{"compound": "lithium calcium vanadium fluoride LiCaVF6", "space_group": "P312, #149", "system": "at 300 K", "method": "r2SCAN+U", "median free path (heat carriers) [nm]": 11, "median speed (heat carriers) [km/s]": 2.8, "median lifetime (heat carriers) [ps]": 3.3}
{"compound": "Zn2SiO4 phase II", "system": "at 300 K", "method": "r2SCAN meta-GGA", "median free path (heat carriers) [nm]": 84, "median speed (heat carriers) [km/s]": 2.9, "median lifetime (heat carriers) [ps]": 22}